Computed values

- Te diffusion in the fcc Ag matrix, away from grain boundaries: DFT (PBEsol) (remark: the same calculation in r2SCAN missed its lab check) migration barrier of the Te_Ag–V_Ag complex 0.77 eV